| formula | space group | system | functional | remark | result |
|---|---|---|---|---|---|
| gas-phase reaction Ca(iPr-fmd)2 → Ca(iPr-fmd) + iPr-fmd | - | iPr-fmd: N,N'-diisopropylformamidinato | ωB97M(2)//PBE0-D3(BJ) | not checked against measurements | bond dissociation enthalpy (BDE) at 298 K 438.3 kJ mol⁻¹ |
| β-Si3N4 | - | germanium on the silicon site complexed with the nitrogen vacancy, 3-fold Si-coordinated N site, mean distance 1.74 Å, total magnetic moment 0 μB for q = +1 and 1 μB for q = 0, metastable configuration for q = 0 | HISS | such values missed their lab check | photoluminescence linewidth at 0 K for recombination of a conduction-band electron with the defect in charge state +1 0.54 eV; emission FWHM at 0 K for hole capture in charge state 0 0.54 eV |
| bare ruthenium(0001) | - | reaction [C2H5O]* + Ru(dmbd)(CO)3 → [C2H5O]Ru(dmbd)(CO)2* + CO (Ru(dmbd)(CO)3 = tricarbonyl(2,3-dimethylbutadiene)ruthenium) at a full inhibitor layer of ethanol (bound by EtOH → C2H5O* + ½ H2; 5.7 per nm²), less one molecule per cell,, 1.57 nm² of surface per supercell | r2SCAN+rVV10 | not checked against measurements | final-state energy with products adsorbed, relative to reactants at infinite separation -1.66 eV; E(separated products) − E(separated reactants) -0.36 eV |
| SiO2 (amorphous, Si-CH3 coverage 4.1 nm⁻²) | - | surface Si atom (bonded to 2 O and C, and to O of the adsorbate; 1.8 Å below the adsorbate-free surface's top heavy atom) beside reacted butanal (turned into C5H11O (with CH3 from the slab, on Si)), θ = 0.69 nm⁻² | PBEsol ΔSCF on r2SCAN+rVV10 geometries | its lab check passed, but had no case like this; one small patch, and a learned potential made the glass; other products may be lower | binding energy E_b of the silicon 2p3/2 level with respect to the vacuum level of the surface without adsorbates (calibrated to one measured line) 106.81 eV; binding energy offset of the silicon 2p3/2 photoemission peak from the substrate's own peak -1.02 eV |
| baddeleyite-type HfO2 | - | interstitial molybdenum atom, charge -3, spin 1/2, about C1 symmetry, nucleus: O with 3 Hf at 2.05 to 2.10 Å, 2.97 Å from the atom with the most spin | r2SCAN on HSE06 geometries | this charge is never the stable one; in a test radical the isotropic part was over 25% off the all-electron value | isotropic ¹⁷O hyperfine constant A_iso -33.8 MHz; anisotropic ¹⁷O hyperfine coupling constant b (A∥ = a + 2b) -6.89 MHz |
| bare copper(111) | - | reaction Hthd → thd* + H* (by O-H scission; Hthd = 2,2,6,6-tetramethyl-3,5-heptanedione (enol)), 1.48 nm² of surface per supercell | optB88-vdW//r2SCAN+rVV10 | r2SCAN+rVV10 missed its lab check on barriers | activation barrier relative to the adsorbed state 1.18 eV; energy of the transition state with respect to the separated reactants 0.24 eV |
| W | Im-3m, No. 229 | P bound to a monovacancy, P at a site neighboring 14 W | DFT-r2SCAN | - | P Bader charge -0.92 e; P Bader volume 16.2 Å3 |
| Al3Ti | I4/mmm | Cu on Ti's site, D022 structure | PBEsol + defect scattering theory | not checked against measurements | Tr(Δρ_0)/(3c) (c → 0) 45.0 μΩ cm per at.% |
| an O vacancy in amorphous In-Ga oxide (In:Ga = 1:5) | - | 180-atom sample no. 6, Fermi level at the conduction band minimum, against ½O2 | DD-PBE0 | a learned potential made the glass; not checked against measurements; corrected for the glass's own relaxation | formation energy at the most stable site in charge state +2 3.80 eV |
| bare (100) face of TiN | - | surface Ti atom (bonded to 5 N, and to N of the adsorbate; 0.2 Å above the adsorbate-free surface's top heavy atom) beside the adsorbed product of the step Hf(NEtMe)4 → Hf(NEtMe)3* + NEtMe*, θ = 0.86 nm⁻² | r2SCAN ΔSCF on r2SCAN+rVV10 geometries | its lab check passed, but had no case like this; its calibration, in a metal, may not carry over; the product may have lower forms | BE(Ti 2p3/2) relative to the Fermi edge with single-line experimental calibration 455.25 eV |
| gaseous W(CO)3(N2)⁺ | - | doublet, cation of: tricarbonyl(dinitrogen)tungsten | ωB97X-D3(BJ) | - | shortest W–C bond length (central atom to ligand) 1.961 Å; longest W(center)–C(ligand) distance 2.050 Å; W–N distance (center to ligand) 2.200 Å; θ_min(C–W–C) 82 deg; largest ∠C–W–C 94 deg; minimum bond angle θ(C–W–N) 91 deg |
| Ag at the Σ9 (114)[1-10] symmetric tilt grain boundary in bcc Mo | - | 1.19 solute atoms per nm² | RPBE | the same calculation in r2SCAN missed its lab check | strongest-binding-site segregation energy, relative to the most stable site in bulk Mo (negative if bound) -1.33 eV |